First-principles data

| formula | space group | case | functional | remark | result |
|---|---|---|---|---|---|
| MgCuAl2 | No. 63 | (111)-oriented single crystal, current direction [1-10], completely diffuse boundary scattering at the surfaces | r2SCAN + a Boltzmann size-effect model | not checked against measurements; its bulk resistivity comes from a calculation that missed its lab check | square-wire resistivity at 295 K and 5 nm linewidth 39.9 micro-ohm cm; square-wire resistivity at 295 K and 10 nm linewidth 24.0 micro-ohm cm; square-wire resistivity at 295 K and 20 nm linewidth 15.9 micro-ohm cm |
| H on S's site in free-standing monolayer 2H-WS2 | - | - | rev-vdW-DF2 | such values missed their lab check | E(+1/0) - E_VBM 0.50 eV; E_CBM - E(+1/0) 1.36 eV; charge-state transition energy E(+1/0) on the absolute vacuum scale -5.43 eV; E(0/-1) - E_VBM 1.63 eV; E_CBM - E(0/-1) 0.23 eV; charge-state transition energy E(0/-1) on the absolute vacuum scale -4.30 eV |
| amorphous Si2N2O with 1.7 NH2, 3.4 OH and 3.4 NH per nm² | - | reaction N-H* + B2H6 → N-B2H5* + H2, 1.18 nm² cell | rev-vdW-DF2//r2SCAN+rVV10 | not checked against measurements; its edge-sharing tetrahedra may be unusually reactive; one patch of a glass that a learned potential made; other bonds change too; the slab has a lower form | reaction energy before product desorption, relative to the separated reactants -0.76 eV; net reaction energy with reactants and products at infinite separation -0.69 eV; energy of desorption of the volatile product 0.06 eV |
| isolated Ge⁰–Zr⁰ atom pair | - | lowest-energy spin-unrestricted solution found | scalar-relativistic r2SCAN | - | N↑ − N↓ at 0.3 Å separation 0.00; N↑ − N↓ at 0.35 Å separation 0.00; N↑ − N↓ at 0.4 Å separation 0.00; N↑ − N↓ at 0.45 Å separation 0.00; N↑ − N↓ at 0.5 Å separation 0.00; N↑ − N↓ at 0.6 Å separation 2 |
| zinc-blende InP | F-43m | Be on In's site, charge -1, no free-carrier scattering, 1e20 defects/cm³ | r2SCAN + T-matrix and Boltzmann transport | this method missed its lab check on dopants that give free carriers | average phonon-defect scattering rate at 0.5 THz due to the mass difference only 0.041 ns⁻¹; average phonon-defect scattering rate at 1 THz due to the mass difference only 0.71 ns⁻¹; average phonon-defect scattering rate at 1.5 THz due to the mass difference only 4.3 ns⁻¹; average phonon-defect scattering rate at 2 THz due to the mass difference only 18 ns⁻¹; average phonon-defect scattering rate at 3 THz due to the mass difference only 95 ns⁻¹ |
| surface reaction (CH3)3CNH2_ads → CH3C(CH2)(CH3)NH2_ads + H_ads on Mo(110) with 3.6 × 10¹⁴ cm⁻² of preadsorbed PF3 | - | supercell area of 1.12 nm² | rev-vdW-DF2 | - | stretched C-H bond length in the TS geometry (bond breaking) 1.56 Å; magnitude of the imaginary vibrational wavenumber at the saddle point, slab kept rigid 1046 cm⁻¹; total net Bader charge of the adsorbed species in the TS geometry -0.18 e; zero-point energy correction to the forward activation energy -0.16 eV |
| *RuCl3 → *RuCl2 + *Cl over Ru(0001) | - | - | RPBE//rev-vdW-DF2 | this method puts whole depositions too far uphill | energy of reaction with all species adsorbed separately -0.96 eV |
| monoclinic hafnium dioxide | No. 14 | W at the Hf position, spin magnetic moments of 0 and 1 μB in charge states +2 and +1, respectively | HISS | such values missed their lab check | emission bandwidth at 0 K for electron capture by a center of charge +2 0.58 eV |
| aqueous cleavage of the B-O bond of [B(OH)3-OSiH3]⁻ (a cluster model of borosilicate glass) by water | - | 3 further explicit waters, in pure water, dissociative path | B3LYP-D4/C-PCM | this method missed its lab check | free-energy increase ΔG at 25 °C between the two states identified by ωB97M-V as setting the barrier 32.1 kJ/mol |
| AlH(CH3)2Br(ads) → AlH(CH3)Br(ads) + CH3(ads) on Al3Ti(110) with Al termination | - | - | optB88-vdW//rev-vdW-DF2 | this method puts whole depositions too far uphill | energy of reaction with all species adsorbed separately -0.09 eV |
| SiCl3OH* on Si-terminated Mo3Si(110) | - | - | detailed balance with unit sticking on rev-vdW-DF2 | this method missed its lab check on binding energies | desorption rate constant at 200 °C, log10(k/s⁻¹) 11.5; desorption rate constant at 300 °C, log10(k/s⁻¹) 12.4; desorption rate constant at 400 °C, log10(k/s⁻¹) 13.0 |
| am-InGaZnO4 | - | Ga atom (bonded to 4 O; 3.26 Å from the defect) at an O vacancy holding one H (charge +1; as H on metal; the missing O was bonded to 1 In and 3 Zn; nearest metals Zn at 1.8 Å, Zn at 2.0 Å, In at 2.2 Å, Zn at 2.6 Å and Ga at 3.3 Å) | DFT-r2SCAN | not checked against measurements; a learned potential made the glass; without the cell's charged background, about 0.2 eV higher per unit of positive charge; with the core hole its sign may differ | initial-state Ga 1s core-level shift (CLS) from the mean Ga binding energy in the defect-free film -0.21 eV; initial-state chemical shift of the Ga 1s XPS binding energy from the same atom's defect-free value 0.14 eV |
| 4H-SiC | P63mc | He migration by the interstitial mechanism, path: the lowest for long-range travel within one plane, charge 0 | DFT-PBEsol | a rival form or path lies close; not checked against measurements | lowest eigenvalue of the saddle-point elastic dipole tensor relative to the orientation-averaged ground state (positive for lattice expansion) -4.5 eV; middle principal value of the elastic dipole difference between the transition state and the orientational average of the ground state, positive for expansion 5.4 eV; largest eigenvalue of ΔPij = Pij(saddle) − ⟨Pij(ground state)⟩ averaged over orientations (positive for lattice expansion) 8.4 eV |
| hydroxylated α-cristobalite SiO2(101) (single silanols, 4.9 OH/nm²) | - | band of the C-C stretch of CH bonded to two C and Hf (the higher in wavenumber of 2 such; 2 modes per cell) at the reacting site before the step O-Hf(C5H5)(NMe2)2* → O-HfH(C5H5)(NMe2)* + MeN=CH2 (earlier: HfCp(NMe2)3 binds at O-H and loses NMe2 as HNMe2), 1.6 nm² surface cell | rev-vdW-DF2 | not checked against measurements | out-of-plane IR intensity per cell 0.1 km/mol |
| amorphous In-Ga oxide (In:Ga = 1:1) | - | O atom (bonded to 1 In and 2 Ga at 1.81 to 2.34 Å), defect-free, quenched sample 4 | r2SCAN with semicore states | such values missed their lab check; a learned potential made the glass | ¹⁷O quadrupolar coupling constant C_Q 5.71 MHz |
| isolated K⁰–I⁰ atom pair | - | lowest electronic state found, relative to the separated-atom limit | scalar-relativistic r2SCAN | not checked against measurements | pair interaction energy at an interatomic distance of 0.25 Å 10359.3 eV; pair interaction energy at an interatomic distance of 0.3 Å 6794.9 eV; pair interaction energy at an interatomic distance of 0.35 Å 4584.7 eV; pair interaction energy at an interatomic distance of 0.4 Å 3224.3 eV; pair interaction energy at an interatomic distance of 0.45 Å 2350.5 eV; pair interaction energy at an interatomic distance of 0.5 Å 1766.6 eV |
| free sheet of graphene | - | one impact of a neutral 25 eV Ar atom, incident along the normal, on a line that passes 1.10 Å from C at the top and 1.11 Å from C at the top, slab at 0 K, depths below the host's highest atom, negative above it | r2SCAN molecular dynamics | one trajectory, not a mean | depth of the incident particle at 1.2 fs -3.22 Å; depth of the incident particle at 7.1 fs -2.57 Å; depth of the incident particle at 13.2 fs -1.92 Å; depth of the incident particle at 20.2 fs -1.29 Å; depth of the incident particle at 22 fs -1.17 Å; depth of the incident particle at 48.9 fs -1.09 Å |
| reaction Ir(acac)3* + O* → Ir(acac)2* + CH3C(O)2CHC(CH3)O* on Ir(111) | - | acac: acetylacetonate | harmonic transition-state theory on optB88-vdW//rev-vdW-DF2 | the same calculation in rev-vdW-DF2 missed its lab check on barriers; the path may rise further; the barrier may be far too high, as the path may not begin at the reactant's lowest pose; only an estimate, as no saddle converged | log10 of the forward rate coefficient in s⁻¹ per surface site at 200 °C, for unit coverages of the reactants -5.5; log10 of the forward rate coefficient in s⁻¹ per surface site at 300 °C, for unit coverages of the reactants -2.3; log10 of the forward rate coefficient in s⁻¹ per surface site at 400 °C, for unit coverages of the reactants 0.0; log₁₀(k_−1/s⁻¹), reverse step, per site with θ = 1 for each reacting adsorbate, T = 300 °C -9.4 |
| aqueous [CoCl5(OH)]³⁻ | - | octahedral, singlet | B3LYP-D4/C-PCM with no outer waters | a closed shell was kept, though an open one is lower | shortest cobalt–chlorine bond length 2.334 Å; maximum Co–Cl bond length 2.371 Å; Co–OOH distance 1.911 Å |
| O vacancy near the interface of HfO2/SiO2 on the Si(001) substrate | - | 2.6 Å into the amorphous SiO2 from interface 1, the upper (001) face of Si against SiO2, total charge 0, reaction: among the atoms of Si-Si + HF, a step that breaks F-H and forms Hf-O, O-Hf, Si-H and Si-F | HISS | one path at one site in one model; not checked against measurements | EFS relative to neutral site + HF(g) -3.60 eV |
| gaseous SnCl(NMe2)2 | - | name: chlorobis(dimethylamido)tin | binary-encounter-Bethe (BEB) theory on Hartree-Fock orbitals with an ωB97M-V threshold | not checked against measurements; its ionization threshold is unsure | Maxwellian electron-impact ionization rate coefficient at Te = 2 eV 7.6e-16 m³/s; Maxwellian electron-impact ionization rate coefficient at Te = 3 eV 5.1e-15 m³/s; Maxwellian electron-impact ionization rate coefficient at Te = 5 eV 3.1e-14 m³/s; Maxwellian electron-impact ionization rate coefficient at Te = 10 eV 1.5e-13 m³/s |
| gaseous HfF2(OH) | - | name: difluoro(hydroxo)hafnium | ωB97X-D3(BJ) | - | Hf Hirshfeld charge 0.78 e; partial charge per F atom (Hirshfeld) -0.29 e; Hirshfeld charge of the hydroxo ligand -0.20 e; integrated spin density on the Hf atom (Hirshfeld partitioning) 0.96; Hirshfeld spin density on each fluorine atom 0.01; Hirshfeld ρs(OH ligand) 0.01 |
| clean W(110) | - | tetrakis(dimethylamido)molybdenum adsorbed on a full inhibitor layer of butanethiol (bound by BuSH → C4H9* + S* + ½ H2; 2.7 per nm²), less one molecule per cell,, surface cell area 1.48 nm² | r2SCAN+rVV10 | not checked against measurements; it binds more strongly between the inhibitors | molecular ΔE_ads (negative for binding) -1.18 eV |
| an isolated pair of neutral O and Tl atoms | - | lowest electronic state found, relative to the separate atoms | scalar-relativistic PBE0 | not checked against measurements | pair interaction energy at an interatomic distance of 0.2 Å 10151.3 eV; pair interaction energy at an interatomic distance of 0.25 Å 6305.6 eV; pair interaction energy at an interatomic distance of 0.3 Å 4077.9 eV; pair interaction energy at an interatomic distance of 0.35 Å 2744.9 eV; pair interaction energy at an interatomic distance of 0.4 Å 1921.5 eV; pair interaction energy at an interatomic distance of 0.45 Å 1384.0 eV |